{"formula": "MgGaAs (001) surface", "sg": "C2, No. 5", "case": "15.0 Å film", "xc": "PET-OMAD-S (machine-learned potential)", "surface energy [J/m2]": 0.32}
{"formula": "MgCuAs (11-20) surface", "sg": "P3m1, No. 156", "case": "8.2 Å film", "xc": "PET-OMat-S (machine-learned potential)", "surface energy [J/m2]": 0.53}
{"formula": "Mo2Sb3 (100) surface", "sg": "C2/m, No. 12", "case": "5.9 Å film", "xc": "r²SCAN", "surface energy [J/m2]": 0.58}
{"formula": "Cs2KNiF6", "sg": "Fm-3m", "case": "(110) surface, 6.3 Å film", "xc": "r²SCAN", "remark": "doubtful: the reference from which the result counts may be unsound", "surface energy [J/m2]": 0.23}
{"formula": "TiCoAl (10-10) surface", "sg": "P6_3/mmc, No. 194", "case": "3.6 Å film", "xc": "r²SCAN", "surface energy [J/m2]": 2.23}
{"formula": "Rb2AgNbS4 (100) surface", "sg": "Fddd, No. 70", "case": "5.8 Å film", "xc": "GGA-PBEsol", "surface energy [J/m2]": 0.96}
{"formula": "Zr2Nb (001) surface", "sg": "P4/nmm, No. 129", "case": "11.3 Å film", "xc": "PET-OMat-S (machine-learned potential)", "surface energy [J/m2]": 1.42}
{"formula": "BaLa2O2", "sg": "I4/mmm", "case": "(101) surface, 4.1 Å film", "xc": "GGA-PBEsol", "surface energy [J/m2]": 0.54}
{"formula": "TiWB2 (010) surface", "sg": "Pmc2_1, No. 26", "case": "13.4 Å film", "xc": "MS-PBEl", "remark": "doubtful: it includes the strain energy of another functional's geometry", "surface energy [J/m2]": 4.07}
{"formula": "Y2NiZn (110) surface", "sg": "P4/mmm, No. 123", "case": "9.7 Å film", "xc": "HISS", "remark": "doubtful: it includes the strain energy of another functional's geometry", "surface energy [J/m2]": 1.15}
{"formula": "Sc3Cu3SiGe2", "sg": "P-62m", "case": "(10-10) surface, 11.1 Å film", "xc": "r²SCAN", "surface energy [J/m2]": 1.76}
{"formula": "Ru2Ir3Co2", "sg": "C2/m", "case": "(100) surface, 4.3 Å film", "xc": "r²SCAN", "surface energy [J/m2]": 2.49}
{"formula": "Sr2GdO4 (010) surface", "sg": "Pbam, No. 55", "case": "10.0 Å film", "xc": "MACE-MPA-0 (machine-learned potential)", "surface energy [J/m2]": 0.79}
{"formula": "UCuC2", "sg": "P4/nmm", "case": "(100) surface, 3.5 Å film", "xc": "PBEsol+SOC", "surface energy [J/m2]": 2.27}
{"formula": "ScInMnSe3", "sg": "Cmcm", "case": "(110) surface, 7.4 Å film", "xc": "r²SCAN", "remark": "not the ground state; doubtful: it includes the strain energy of another functional's geometry", "surface energy [J/m2]": 0.41}
{"formula": "Ba2In2Bi2P (010) surface", "sg": "C2/m, No. 12", "case": "6.5 Å film", "xc": "PET-OMAD-S (machine-learned potential)", "surface energy [J/m2]": 0.59}
{"formula": "MgCuS2 (11-20) surface", "sg": "P3m1, No. 156", "case": "3.8 Å film", "xc": "PET-MAD-S 1.6 (machine-learned potential)", "surface energy [J/m2]": 0.42}
{"formula": "YFeF6 (110) surface", "sg": "Fm-3m, No. 225", "case": "8.7 Å film", "xc": "r²SCAN", "surface energy [J/m2]": 1.21}
{"formula": "WMo2Si6 (001) surface", "sg": "Fmmm, No. 69", "case": "20.3 Å film", "xc": "HSE12+SOC", "remark": "doubtful: it includes the strain energy of another functional's geometry", "surface energy [J/m2]": 2.58}
{"formula": "Ti3Mo (110) surface", "sg": "Imma, No. 74", "case": "6.8 Å film", "xc": "optB88-vdW", "remark": "doubtful: it includes the strain energy of another functional's geometry", "surface energy [J/m2]": 2.14}
{"formula": "KLi2SbSe4 (100) surface", "sg": "I-42m, No. 121", "case": "10.5 Å film", "xc": "LDA", "remark": "doubtful: it includes the strain energy of another functional's geometry", "surface energy [J/m2]": 0.37}
{"formula": "Hf3Se (010) surface", "sg": "Cmcm, No. 63", "case": "10.2 Å film", "xc": "GGA-PBEsol", "surface energy [J/m2]": 2.12}
{"formula": "MnP-type platinum silicide (110) surface", "case": "7.6 Å film", "xc": "r²SCAN", "surface energy [J/m2]": 1.55}
{"formula": "Nb5Cu", "sg": "P4/mmm", "case": "(110) surface, 9.3 Å film", "xc": "HSE", "remark": "doubtful: it includes the strain energy of another functional's geometry", "surface energy [J/m2]": 2.32}